Relaxed structures from a DFT study of In at the Σ13 (431)[-111] symmetric tilt grain boundary in fcc Cu

They can include metastable forms and reference structures, such as a clean host or a free molecule. Learned potentials proposed many of the starting structures, and made any amorphous part.

A periodic cell (204 Cu and 1 In atoms), relaxed in r2SCAN with the first 30 atoms held:
205
Lattice="8.2576 5.2632 0 -2.0644 10.5264 0 0 0 24.3957" pbc="T T T"
Cu -0.011 1.46 0
Cu 4.099 2.841 0
Cu 1.796 4.2 0
Cu 4.048 5.269 0
Cu 2.053 6.723 0
Cu -0.03 8.105 0
Cu 6.164 8.105 0
Cu 3.86 9.463 0
Cu -0.081 10.531 0
Cu 6.112 10.532 0
Cu 4.118 11.986 0
Cu 5.925 14.727 0
Cu 0.014 5.767 1.167
Cu 6.208 5.767 1.167
Cu 2.079 11.029 1.167
Cu 2.089 2.034 1.319
Cu 4.154 7.297 1.319
Cu 6.218 12.56 1.319
Cu -0.046 3.351 1.593
Cu 2.018 8.614 1.593
Cu 4.084 13.877 1.593
Cu -0.046 3.351 22.803
Cu 2.018 8.614 22.803
Cu 4.084 13.877 22.803
Cu 2.089 2.034 23.076
Cu 4.154 7.297 23.076
Cu 6.218 12.56 23.076
Cu 0.014 5.767 23.229
Cu 6.208 5.767 23.229
Cu 2.079 11.029 23.229
Cu 4.138 4.73 2.204
Cu 0.014 9.991 2.212
Cu 6.205 9.989 2.21
Cu 0.055 0.917 2.372
Cu 2.117 6.194 2.384
Cu 4.182 11.444 2.382
Cu 0.015 7.626 2.739
Cu 6.205 7.624 2.724
Cu 2.078 12.889 2.728
Cu 2.037 3.797 3.031
Cu 4.1 9.048 3.046
Cu 6.166 14.309 3.037
Cu 0.027 5.192 3.503
Cu 6.217 5.177 3.491
Cu 2.091 10.448 3.506
Cu 2.091 1.38 3.782
Cu 4.154 6.64 3.782
Cu 6.221 11.894 3.788
Cu 0.008 2.779 4.081
Cu 2.073 8.039 4.123
Cu 4.136 13.288 4.104
Cu 4.126 4.179 4.534
Cu 6.194 9.434 4.547
Cu 0.002 9.446 4.551
Cu 0.024 0.349 4.808
Cu 2.089 5.626 4.834
Cu 4.155 10.869 4.838
Cu 0.024 7.042 5.198
Cu 6.21 7.031 5.164
Cu 2.086 12.298 5.184
Cu 2.07 3.206 5.513
Cu 4.134 8.45 5.546
Cu 6.197 13.705 5.518
Cu 0.014 4.615 5.899
Cu 6.201 4.589 5.879
Cu 2.08 9.869 5.917
Cu 4.14 6.04 6.223
Cu 0.018 11.315 6.226
Cu 6.215 11.287 6.236
Cu 0.018 2.207 6.508
Cu 2.09 7.46 6.606
Cu 4.15 12.697 6.574
Cu 4.135 3.602 6.934
Cu 0.011 8.876 6.96
Cu 6.202 8.857 6.963
Cu 6.2 15.543 7.23
Cu 2.074 5.044 7.287
Cu 4.144 10.28 7.303
Cu 6.201 6.444 7.561
Cu 0.037 6.466 7.622
Cu 2.096 11.721 7.613
Cu 2.09 2.635 7.971
Cu 4.15 7.864 8.033
Cu 6.216 13.107 7.974
Cu 0.009 4.044 8.324
Cu 6.191 3.987 8.3
Cu 2.076 9.282 8.362
Cu 4.12 5.441 8.639
Cu 0.011 10.74 8.645
Cu 6.211 10.708 8.671
Cu 0.022 1.637 8.864
Cu 2.122 6.861 9.103
Cu 4.183 12.118 9.061
Cu 4.142 3.013 9.382
Cu 0.025 8.287 9.398
Cu 6.211 8.265 9.415
Cu 6.181 14.925 9.634
Cu 2.043 4.465 9.754
Cu 4.126 9.702 9.769
Cu 6.173 5.856 9.915
Cu 0.037 5.921 10.007
Cu 2.102 11.172 10.005
Cu 2.126 2.047 10.463
Cu 6.248 12.558 10.503
Cu 4.201 7.251 10.559
Cu 0.012 3.435 10.762
Cu 2.092 8.627 10.816
Cu 4.107 13.926 10.788
Cu 4.081 4.834 11.014
Cu -0.016 10.148 11.006
Cu -0.015 1.054 11.116
Cu 6.184 10.138 11.05
Cu 4.175 11.605 11.614
Cu 2.31 6.379 12
Cu 6.293 7.745 12.006
Cu 0.096 7.784 11.97
Cu 2.058 13.008 12.057
Cu 6.166 14.504 12.104
Cu 2.04 3.854 12.19
Cu 6.126 5.378 12.22
Cu 4.132 9.128 12.189
Cu 0.053 5.334 12.258
Cu 2.057 10.571 12.25
Cu -0.004 0.838 13.342
Cu 4.044 4.718 13.376
Cu 6.207 9.733 13.402
Cu -0.015 9.912 13.391
Cu 2.064 8.447 13.488
In 6.201 12.266 13.459
Cu 4.03 13.753 13.456
Cu 0.047 3.219 13.569
Cu 4.256 7.133 13.679
Cu 2.202 1.868 13.766
Cu 6.164 5.649 14.522
Cu 0.042 5.674 14.514
Cu 2.079 10.982 14.483
Cu 4.099 9.507 14.635
Cu 2.04 4.252 14.655
Cu 6.155 14.687 14.725
Cu 4.148 2.853 14.972
Cu 6.222 8.023 15.028
Cu 0.04 8.077 14.993
Cu 2.151 6.697 15.24
Cu 4.163 11.966 15.318
Cu 0.029 1.462 15.549
Cu 4.112 5.29 15.748
Cu 6.178 10.514 15.74
Cu -0.022 10.565 15.731
Cu 2.063 9.1 16.028
Cu 0.002 3.845 16.099
Cu 4.118 14.331 16.085
Cu 2.103 2.464 16.391
Cu 4.148 7.7 16.356
Cu 6.217 12.928 16.42
Cu 0.037 6.314 16.815
Cu 2.089 11.583 16.802
Cu 6.199 6.281 16.856
Cu 2.067 4.9 17.096
Cu 4.125 10.141 17.088
Cu 6.188 15.377 17.15
Cu 0.003 8.739 17.433
Cu 4.129 3.473 17.452
Cu 6.191 8.713 17.457
Cu 2.092 7.33 17.782
Cu 4.151 12.566 17.825
Cu 0.019 2.07 17.893
Cu 4.133 5.916 18.172
Cu 0.009 11.188 18.157
Cu 6.208 11.155 18.169
Cu 0.01 4.49 18.513
Cu 6.194 4.461 18.523
Cu 2.069 9.747 18.483
Cu 4.127 8.341 18.847
Cu 2.068 3.094 18.864
Cu 6.195 13.588 18.876
Cu 0.023 6.942 19.207
Cu 6.205 6.925 19.238
Cu 2.081 12.198 19.21
Cu 0.019 0.25 19.581
Cu 2.083 5.533 19.556
Cu 4.147 10.775 19.56
Cu -0.004 9.358 19.846
Cu 4.119 4.09 19.863
Cu 6.187 9.342 19.862
Cu 0.008 2.692 20.315
Cu 2.072 7.955 20.276
Cu 4.136 13.201 20.297
Cu 4.149 6.562 20.619
Cu 0.023 11.829 20.611
Cu 6.218 11.814 20.618
Cu 0.019 5.122 20.904
Cu 6.208 5.105 20.912
Cu 2.081 10.379 20.896
Cu 2.034 3.739 21.338
Cu 4.094 8.992 21.332
Cu 6.164 14.252 21.339
Cu 0.017 7.58 21.65
Cu 6.207 7.574 21.663
Cu 2.078 12.84 21.655
Cu 0.056 0.867 22.032
Cu 2.118 6.142 22.023
Cu 4.183 11.392 22.028
Cu 4.121 4.673 22.203
Cu -0.001 9.939 22.195
Cu 6.189 9.931 22.202

A periodic cell (203 Cu and 1 In atoms), relaxed in r2SCAN with the first 30 atoms held:
204
Lattice="8.2576 5.2632 0 -2.0644 10.5264 0 0 0 24.3957" pbc="T T T"
Cu -0.011 1.46 0
Cu 4.099 2.841 0
Cu 1.796 4.2 0
Cu 4.048 5.269 0
Cu 2.053 6.723 0
Cu -0.03 8.105 0
Cu 6.164 8.105 0
Cu 3.86 9.463 0
Cu -0.081 10.531 0
Cu 6.112 10.532 0
Cu 4.118 11.986 0
Cu 5.925 14.727 0
Cu 0.014 5.767 1.167
Cu 6.208 5.767 1.167
Cu 2.079 11.029 1.167
Cu 2.089 2.034 1.319
Cu 4.154 7.297 1.319
Cu 6.218 12.56 1.319
Cu -0.046 3.351 1.593
Cu 2.018 8.614 1.593
Cu 4.084 13.877 1.593
Cu -0.046 3.351 22.803
Cu 2.018 8.614 22.803
Cu 4.084 13.877 22.803
Cu 2.089 2.034 23.076
Cu 4.154 7.297 23.076
Cu 6.218 12.56 23.076
Cu 0.014 5.767 23.229
Cu 6.208 5.767 23.229
Cu 2.079 11.029 23.229
Cu 4.127 4.691 2.203
Cu -0.004 9.95 2.203
Cu 6.194 9.957 2.209
Cu 0.05 0.89 2.382
Cu 2.116 6.151 2.384
Cu 4.181 11.414 2.381
Cu 0.013 7.589 2.748
Cu 6.207 7.594 2.748
Cu 2.077 12.855 2.74
Cu 2.031 3.748 3.067
Cu 4.096 9.007 3.066
Cu 6.16 14.274 3.067
Cu 0.018 5.136 3.509
Cu 6.21 5.137 3.503
Cu 2.078 10.392 3.499
Cu 4.149 6.581 3.791
Cu 0.017 11.846 3.785
Cu 6.214 11.85 3.799
Cu 0.001 2.714 4.125
Cu 2.067 7.969 4.124
Cu 4.133 13.243 4.112
Cu 4.119 4.117 4.546
Cu -0.013 9.376 4.551
Cu 6.184 9.381 4.559
Cu 0.014 0.286 4.85
Cu 4.143 10.808 4.84
Cu 2.081 5.548 4.857
Cu 0.016 6.965 5.203
Cu 6.207 6.964 5.198
Cu 2.073 12.225 5.178
Cu 2.054 3.111 5.549
Cu 4.124 8.363 5.55
Cu 6.192 13.643 5.561
Cu 0.001 4.517 5.923
Cu 6.198 4.524 5.912
Cu 2.063 9.769 5.906
Cu 0 11.212 6.236
Cu 4.139 5.95 6.25
Cu 6.2 11.219 6.257
Cu 0.008 2.092 6.606
Cu 2.084 7.356 6.618
Cu 4.142 12.629 6.566
Cu 4.117 3.51 6.945
Cu -0.002 8.774 6.973
Cu 6.187 8.764 6.972
Cu 2.058 4.921 7.323
Cu 4.124 10.158 7.282
Cu 6.188 15.455 7.326
Cu 0.026 6.358 7.614
Cu 6.216 6.357 7.621
Cu 2.07 11.609 7.572
Cu 2.046 2.482 8.021
Cu 4.14 7.745 8.047
Cu 6.214 13.023 8.052
Cu 4.116 14.419 8.344
Cu -0.021 3.873 8.364
Cu 2.058 9.146 8.366
Cu 4.116 5.339 8.675
Cu -0.014 10.608 8.668
Cu 6.19 10.596 8.674
Cu 4.163 11.944 8.961
Cu 0.039 1.475 9.14
Cu 2.121 6.732 9.13
Cu 4.064 2.893 9.355
Cu 0.026 8.154 9.429
Cu 6.181 8.156 9.444
Cu 2.002 4.298 9.771
Cu 4.079 9.565 9.765
Cu 6.164 14.852 9.791
Cu 0.025 5.755 9.939
Cu 2.065 11.049 9.921
Cu 6.185 5.792 9.966
Cu 2.126 1.897 10.63
Cu 4.181 7.149 10.645
Cu 6.39 12.393 10.662
Cu -0.038 3.237 10.875
Cu 2.049 8.478 10.878
Cu 4.035 4.738 11.036
Cu -0.021 10.002 11.019
Cu 6.14 10.003 11.029
In 4.051 13.502 10.99
Cu 0.261 1.107 12.218
Cu 2.01 3.83 12.209
Cu 0.014 5.312 12.175
Cu 6.233 5.319 12.206
Cu 6.216 7.727 12.213
Cu 4.12 9.094 12.191
Cu 2.089 10.542 12.151
Cu 6.238 14.393 12.245
Cu 2.305 6.347 12.295
Cu 0.06 7.734 12.276
Cu 1.959 12.947 12.469
Cu 4.218 11.507 12.844
Cu 4.09 4.807 13.382
Cu 6.186 10.047 13.38
Cu -0.011 10.086 13.376
Cu -0.048 3.277 13.537
Cu 2.061 8.553 13.541
Cu 4.118 13.875 13.666
Cu 4.192 7.211 13.805
Cu 6.27 12.492 13.845
Cu 2.042 1.95 13.885
Cu 0.024 5.857 14.403
Cu 6.203 5.853 14.437
Cu 2.075 11.122 14.402
Cu 2.015 4.39 14.611
Cu 4.096 9.641 14.626
Cu 6.174 14.945 14.641
Cu 4.104 2.966 15.015
Cu 0.012 8.234 14.967
Cu 6.184 8.217 14.979
Cu 0.021 1.549 15.321
Cu 2.116 6.802 15.269
Cu 4.162 12.069 15.347
Cu 4.122 5.404 15.735
Cu -0.002 10.677 15.739
Cu 6.189 10.675 15.726
Cu -0.016 3.965 16.017
Cu 2.058 9.225 16.022
Cu 6.187 3.972 16.07
Cu 2.057 2.566 16.384
Cu 4.133 7.819 16.357
Cu 6.205 13.098 16.365
Cu 0.021 6.422 16.763
Cu 6.208 6.42 16.793
Cu 2.077 11.674 16.785
Cu 2.06 4.988 17.075
Cu 4.124 10.24 17.091
Cu 6.194 15.52 17.1
Cu 4.12 3.564 17.445
Cu -0.003 8.831 17.426
Cu 6.186 8.832 17.426
Cu 0.009 2.159 17.799
Cu 2.079 7.414 17.777
Cu 4.142 12.676 17.804
Cu 6.203 11.273 18.143
Cu 4.136 6.005 18.153
Cu 0.008 11.272 18.16
Cu 0.004 4.573 18.468
Cu 6.197 4.57 18.493
Cu 2.066 9.827 18.477
Cu 4.123 8.418 18.844
Cu 6.189 13.688 18.846
Cu 2.057 3.164 18.853
Cu 0.017 7.008 19.189
Cu 6.208 7.01 19.203
Cu 2.079 12.267 19.203
Cu 2.082 5.591 19.542
Cu 4.147 10.849 19.548
Cu 0.018 0.33 19.554
Cu 4.12 4.155 19.849
Cu -0.008 9.417 19.841
Cu 6.187 9.42 19.838
Cu 0.003 2.752 20.275
Cu 2.068 8.009 20.269
Cu 4.132 13.273 20.278
Cu 2.087 1.355 20.606
Cu 4.151 6.615 20.603
Cu 6.216 11.881 20.597
Cu 0.022 5.168 20.884
Cu 6.213 5.166 20.893
Cu 2.085 10.425 20.889
Cu 2.031 3.774 21.342
Cu 4.098 9.033 21.338
Cu 6.161 14.298 21.34
Cu 0.012 7.611 21.65
Cu 6.205 7.613 21.654
Cu 2.077 12.874 21.655
Cu 0.052 0.911 22.012
Cu 2.116 6.175 22.008
Cu 4.181 11.434 22.01
Cu 4.133 4.712 22.189
Cu 0.005 9.976 22.185
Cu 6.2 9.978 22.183

A periodic cell (203 Cu and 1 In atoms), relaxed in r2SCAN with the first 30 atoms held:
204
Lattice="8.2576 5.2632 0 -2.0644 10.5264 0 0 0 24.3957" pbc="T T T"
Cu -0.011 1.46 0
Cu 4.099 2.841 0
Cu 1.796 4.2 0
Cu 4.048 5.269 0
Cu 2.053 6.723 0
Cu -0.03 8.105 0
Cu 6.164 8.105 0
Cu 3.86 9.463 0
Cu -0.081 10.531 0
Cu 6.112 10.532 0
Cu 4.118 11.986 0
Cu 5.925 14.727 0
Cu 0.014 5.767 1.167
Cu 6.208 5.767 1.167
Cu 2.079 11.029 1.167
Cu 2.089 2.034 1.319
Cu 4.154 7.297 1.319
Cu 6.218 12.56 1.319
Cu -0.046 3.351 1.593
Cu 2.018 8.614 1.593
Cu 4.084 13.877 1.593
Cu -0.046 3.351 22.803
Cu 2.018 8.614 22.803
Cu 4.084 13.877 22.803
Cu 2.089 2.034 23.076
Cu 4.154 7.297 23.076
Cu 6.218 12.56 23.076
Cu 0.014 5.767 23.229
Cu 6.208 5.767 23.229
Cu 2.079 11.029 23.229
Cu 4.132 4.709 2.207
Cu 0.005 9.961 2.205
Cu 6.194 9.963 2.211
Cu 0.053 0.899 2.381
Cu 2.116 6.17 2.39
Cu 4.181 11.423 2.389
Cu 0.015 7.597 2.749
Cu 2.082 12.869 2.739
Cu 6.209 7.601 2.751
Cu 2.033 3.764 3.054
Cu 4.098 9.021 3.074
Cu 6.162 14.283 3.055
Cu 0.019 5.141 3.509
Cu 6.212 5.151 3.503
Cu 2.087 10.415 3.516
Cu 2.092 1.343 3.776
Cu 4.152 6.604 3.8
Cu 6.217 11.858 3.797
Cu 0.006 2.725 4.128
Cu 2.071 7.996 4.138
Cu 4.138 13.256 4.118
Cu 4.12 4.139 4.546
Cu -0.003 9.391 4.546
Cu 6.188 9.395 4.567
Cu 0.015 0.301 4.84
Cu 2.084 5.57 4.851
Cu 4.153 10.832 4.865
Cu 0.022 6.966 5.199
Cu 6.21 6.983 5.207
Cu 2.095 12.259 5.197
Cu 2.062 3.148 5.54
Cu 6.196 13.656 5.542
Cu 4.129 8.396 5.573
Cu 0.006 4.533 5.932
Cu 6.181 4.537 5.908
Cu 2.078 9.808 5.941
Cu 0.019 11.263 6.186
Cu 4.133 5.976 6.25
Cu 6.216 11.242 6.263
Cu 0.011 2.118 6.616
Cu 2.088 7.38 6.623
Cu 4.174 12.662 6.606
Cu 0.004 8.747 6.937
Cu 4.124 3.544 6.963
Cu 6.193 8.793 6.989
Cu 2.052 4.973 7.321
Cu 4.149 10.212 7.331
Cu 6.121 15.46 7.287
Cu 0.024 6.376 7.64
Cu 6.188 6.378 7.623
Cu 2.162 11.682 7.625
Cu 2.058 2.616 8.018
Cu 4.142 7.769 8.06
Cu 6.213 13.062 8.06
Cu -0.027 3.928 8.393
Cu 2.116 9.145 8.405
Cu 4.089 14.44 8.387
Cu 4.087 5.356 8.68
Cu 6.194 10.64 8.692
In -0.003 10.656 8.72
Cu -0.051 1.547 9.133
Cu 4.21 12.042 9.109
Cu 2.097 6.749 9.15
Cu 4.093 2.924 9.445
Cu -0.01 8.118 9.496
Cu 6.17 8.192 9.458
Cu 1.996 4.336 9.822
Cu 4.112 9.613 9.802
Cu 6.061 14.86 9.859
Cu -0.005 5.782 10.002
Cu 6.138 5.816 9.975
Cu 2.197 11.126 10.072
Cu 4.157 7.178 10.615
Cu 6.235 12.422 10.642
Cu 2.124 1.909 10.761
Cu -0.035 3.217 10.917
Cu 2.037 8.508 10.899
Cu 4.063 13.722 10.894
Cu 4.083 4.758 11.04
Cu -0.05 9.961 11.147
Cu 6.172 10.013 11.053
Cu 2.059 3.846 12.234
Cu 6.251 5.239 12.184
Cu 0.055 5.264 12.222
Cu 2.317 6.343 12.207
Cu 6.2 7.676 12.219
Cu 4.115 9.075 12.207
Cu 4.37 11.581 12.216
Cu 2.084 12.961 12.246
Cu 6.169 14.303 12.244
Cu 0.228 1.043 12.302
Cu 0.015 7.676 12.255
Cu 2.095 10.527 12.264
Cu 4.104 4.772 13.379
Cu -0.041 10.024 13.447
Cu 6.158 10.019 13.382
Cu -0.038 3.239 13.541
Cu 2.022 8.492 13.547
Cu 4.088 13.756 13.546
Cu 2.107 1.921 13.795
Cu 4.159 7.184 13.805
Cu 6.218 12.424 13.827
Cu -0.011 5.817 14.434
Cu 6.191 5.827 14.4
Cu 2.046 11.096 14.465
Cu 2.008 4.363 14.621
Cu 4.061 9.631 14.604
Cu 6.124 14.876 14.629
Cu 4.106 2.936 14.973
Cu -0.026 8.175 14.988
Cu 6.17 8.187 14.966
Cu 0.031 1.499 15.275
Cu 2.09 6.766 15.289
Cu 4.15 12.035 15.297
Cu 4.11 5.384 15.724
Cu 6.164 10.633 15.731
Cu -0.028 10.642 15.762
Cu -0.029 3.919 16.02
Cu 6.162 3.931 16.021
Cu 2.033 9.187 16.025
Cu 4.119 7.8 16.347
Cu 2.056 2.531 16.352
Cu 6.18 13.053 16.363
Cu 0.003 6.381 16.783
Cu 6.201 6.389 16.765
Cu 2.068 11.66 16.797
Cu 2.047 4.955 17.079
Cu 4.106 10.22 17.078
Cu 6.171 15.48 17.086
Cu 4.109 3.545 17.427
Cu -0.021 8.797 17.435
Cu 6.173 8.8 17.424
Cu 0.003 2.122 17.778
Cu 2.067 7.389 17.781
Cu 4.131 12.656 17.787
Cu 4.128 5.986 18.142
Cu 6.188 11.243 18.149
Cu -0.004 11.248 18.161
Cu -0.009 4.539 18.473
Cu 6.184 4.547 18.472
Cu 2.054 9.806 18.476
Cu 2.049 3.137 18.839
Cu 4.113 8.401 18.837
Cu 6.177 13.662 18.845
Cu 0.007 6.984 19.196
Cu 6.201 6.986 19.189
Cu 2.072 12.254 19.202
Cu 0.008 0.307 19.545
Cu 2.073 5.571 19.541
Cu 4.136 10.835 19.543
Cu 4.112 4.14 19.84
Cu -0.018 9.398 19.844
Cu 6.176 9.398 19.84
Cu -0.002 2.729 20.267
Cu 2.062 7.993 20.268
Cu 4.126 13.259 20.27
Cu 2.081 1.339 20.606
Cu 4.146 6.602 20.598
Cu 6.209 11.863 20.602
Cu 0.014 5.148 20.887
Cu 6.207 5.151 20.887
Cu 2.078 10.413 20.889
Cu 2.028 3.76 21.332
Cu 4.092 9.022 21.331
Cu 6.156 14.286 21.335
Cu 0.01 7.6 21.649
Cu 6.203 7.6 21.646
Cu 2.075 12.866 21.651
Cu 0.049 0.9 22.01
Cu 2.114 6.164 22.009
Cu 4.178 11.426 22.01
Cu 4.129 4.703 22.187
Cu -0.001 9.963 22.189
Cu 6.192 9.963 22.188

A slab (204 Cu and 1 In atoms), relaxed in r2SCAN with the first 30 atoms held:
205
Lattice="8.2576 5.2632 0 -2.0644 10.5264 0 0 0 36.46" pbc="T T F"
Cu -0.029 3.389 15.951
Cu 2.035 8.652 15.951
Cu 4.101 13.914 15.951
Cu 2.105 2.071 16.213
Cu 4.17 7.334 16.213
Cu 6.234 12.597 16.213
Cu 0.033 5.803 16.358
Cu 6.226 5.803 16.358
Cu 2.098 11.066 16.358
Cu -0.005 1.479 17.526
Cu 4.051 5.285 17.508
Cu 2.059 6.742 17.526
Cu -0.078 10.548 17.508
Cu 6.115 10.548 17.508
Cu 4.125 12.004 17.526
Cu 4.105 2.859 17.551
Cu 1.799 4.215 17.596
Cu -0.025 8.122 17.551
Cu 6.169 8.122 17.551
Cu 3.864 9.479 17.596
Cu 5.928 14.742 17.596
Cu 0.005 5.762 18.693
Cu 6.199 5.762 18.693
Cu 2.071 11.025 18.693
Cu 2.086 2.026 18.859
Cu 4.151 7.29 18.859
Cu 6.215 12.553 18.859
Cu -0.052 3.346 19.14
Cu 2.012 8.609 19.14
Cu 4.077 13.871 19.14
In 4.085 11.467 5.739
Cu 4.175 4.813 6.486
Cu 0.02 10.073 6.493
Cu 6.254 10.069 6.459
Cu 0.022 3.403 6.799
Cu 2.086 8.682 6.783
Cu 4.149 13.944 6.759
Cu 6.229 12.526 7.048
Cu 2.06 1.976 7.097
Cu 4.138 7.227 7.095
Cu 0.025 5.825 7.392
Cu 6.21 5.827 7.394
Cu 2.043 11.083 7.396
Cu 2.075 4.399 7.719
Cu 4.14 9.623 7.736
Cu 6.197 14.928 7.73
Cu 4.125 2.954 8.056
Cu 0.01 8.217 8.062
Cu 6.199 8.218 8.06
Cu -0.004 1.541 8.408
Cu 2.071 6.812 8.401
Cu 4.123 12.093 8.484
Cu 4.129 5.411 8.81
Cu -0.012 10.677 8.823
Cu 6.2 10.687 8.814
Cu 0.014 3.993 9.153
Cu 6.21 3.997 9.155
Cu 2.077 9.249 9.17
Cu 2.075 2.583 9.511
Cu 4.141 7.837 9.521
Cu 6.207 13.112 9.5
Cu 0.027 6.429 9.841
Cu 6.217 6.426 9.846
Cu 2.078 11.685 9.853
Cu 2.084 5.012 10.204
Cu 4.149 10.269 10.206
Cu 6.206 15.537 10.214
Cu 4.145 3.581 10.527
Cu 0.009 8.845 10.535
Cu 6.206 8.849 10.529
Cu 0.02 2.174 10.906
Cu 2.084 7.431 10.913
Cu 4.15 12.706 10.933
Cu 4.155 6.018 11.251
Cu 0.023 11.287 11.256
Cu 6.221 11.291 11.253
Cu 0.023 4.597 11.584
Cu 6.215 4.596 11.594
Cu 2.086 9.857 11.595
Cu 2.075 3.186 11.969
Cu 4.139 8.447 11.973
Cu 6.204 13.712 11.97
Cu 0.031 7.028 12.297
Cu 6.225 7.029 12.297
Cu 2.095 12.291 12.299
Cu 0.039 0.355 12.67
Cu 2.104 5.615 12.67
Cu 4.168 10.878 12.666
Cu 4.141 4.175 12.953
Cu 0.012 9.441 12.955
Cu 6.207 9.442 12.953
Cu 0.019 2.78 13.396
Cu 2.083 8.04 13.4
Cu 4.148 13.307 13.409
Cu 2.107 1.384 13.716
Cu 4.172 6.645 13.712
Cu 6.236 11.911 13.717
Cu 0.046 5.196 14.006
Cu 6.24 5.197 14.01
Cu 2.11 10.458 14.011
Cu 2.051 3.8 14.466
Cu 4.117 9.063 14.466
Cu 6.181 14.328 14.467
Cu 0.03 7.641 14.773
Cu 6.224 7.641 14.772
Cu 2.094 12.903 14.773
Cu 0.074 0.947 15.132
Cu 2.14 6.209 15.133
Cu 4.204 11.471 15.131
Cu 4.161 4.747 15.293
Cu 0.032 10.011 15.295
Cu 6.227 10.01 15.293
Cu 4.114 4.694 19.724
Cu -0.015 9.957 19.724
Cu 6.178 9.957 19.724
Cu 0.04 0.892 19.914
Cu 2.104 6.156 19.914
Cu 4.168 11.419 19.913
Cu 0.001 7.591 20.292
Cu 6.194 7.591 20.292
Cu 2.065 12.855 20.292
Cu 2.02 3.752 20.601
Cu 4.084 9.015 20.601
Cu 6.149 14.278 20.602
Cu 0.002 5.145 21.045
Cu 6.196 5.145 21.044
Cu 2.067 10.408 21.045
Cu 2.07 1.326 21.339
Cu 4.135 6.59 21.339
Cu 6.199 11.853 21.339
Cu -0.011 2.723 21.666
Cu 2.053 7.986 21.667
Cu 4.117 13.249 21.666
Cu 4.108 4.128 22.088
Cu -0.021 9.392 22.088
Cu 6.173 9.392 22.088
Cu 0.001 0.3 22.385
Cu 2.066 5.563 22.385
Cu 4.13 10.827 22.384
Cu -0.005 6.976 22.758
Cu 6.188 6.976 22.758
Cu 2.059 12.239 22.758
Cu 2.044 3.131 23.089
Cu 4.108 8.395 23.089
Cu 6.173 13.658 23.09
Cu -0.012 4.542 23.464
Cu 6.18 4.542 23.464
Cu 2.051 9.805 23.465
Cu 4.119 5.968 23.8
Cu -0.011 11.232 23.801
Cu 6.183 11.232 23.8
Cu -0.012 2.121 24.142
Cu 2.052 7.384 24.142
Cu 4.116 12.647 24.141
Cu 4.11 3.533 24.514
Cu -0.019 8.797 24.514
Cu 6.175 8.797 24.514
Cu 2.049 4.955 24.848
Cu 4.114 10.218 24.847
Cu 6.178 15.481 24.847
Cu -0.014 6.37 25.207
Cu 6.179 6.37 25.207
Cu 2.05 11.633 25.207
Cu 2.044 2.521 25.555
Cu 4.108 7.784 25.555
Cu 6.173 13.047 25.556
Cu -0.022 3.938 25.913
Cu 6.171 3.938 25.913
Cu 2.042 9.201 25.914
Cu 4.107 5.361 26.256
Cu -0.022 10.624 26.256
Cu 6.171 10.624 26.256
Cu -0.015 1.517 26.604
Cu 2.049 6.781 26.604
Cu 4.113 12.044 26.604
Cu 4.102 2.932 26.951
Cu -0.027 8.195 26.951
Cu 6.167 8.195 26.951
Cu 2.04 4.342 27.288
Cu 4.105 9.605 27.288
Cu 6.169 14.868 27.289
Cu -0.04 5.765 27.64
Cu 6.153 5.765 27.64
Cu 2.024 11.028 27.64
Cu 2.028 1.889 28.055
Cu 4.091 7.152 28.055
Cu 6.156 12.415 28.056
Cu -0.038 3.301 28.391
Cu 2.026 8.564 28.392
Cu 4.09 13.827 28.391
Cu 4.099 4.745 28.734
Cu -0.03 10.008 28.735
Cu 6.163 10.008 28.734
Cu -0.021 0.91 29.057
Cu 2.042 6.173 29.056
Cu 4.107 11.436 29.055
Cu -0.03 7.587 29.363
Cu 6.164 7.588 29.363
Cu 2.035 12.851 29.363
Cu 2.042 3.755 29.654
Cu 4.106 9.018 29.654
Cu 6.17 14.281 29.654
Cu 0.005 5.16 29.957
Cu 6.199 5.16 29.957
Cu 2.069 10.423 29.958
